Calculated properties

Crystal, Symmetry, Case, Method, Result
rock-salt LaTe, Fm-3m, "(001) surface, 9.7 Å film", PBE, ⟨dNN⟩ 3.151 Å; vertical distance between the film's topmost and bottommost nuclei 6.854 Å; shortest interatomic distance 3.046 Å
rutile VO2(100) surface, P42/mnm, 9.2 Å slab, PBE, ⟨dNN⟩ 1.843 Å; vertical distance between the film's topmost and bottommost nuclei 8.846 Å; shortest interatomic distance 1.757 Å
tin lead oxide SnPb3O4, I4mm, "nanosheet, 2 monolayers", rVV10, ⟨dNN⟩ 2.294 Å; vertical height h between the lowest and highest atoms 7.578 Å; average interlayer spacing 5.105 Å
cubic ScN(001) surface, -, 8.9 Å slab, PBEsol, ⟨dNN⟩ 2.171 Å; vertical distance between the film's topmost and bottommost nuclei 6.596 Å; shortest interatomic distance 2.161 Å